Calculated properties

rhombohedral MgV$_3$Fe$_8$ (R3m) was studied in BEEF-vdW (remark: doubtful), where its calculated band gap equals 0.00 eV.
rhombohedral GaBN$_2$ (R3m) was studied in SCAN, where its calculated band gap equals 3.34 eV.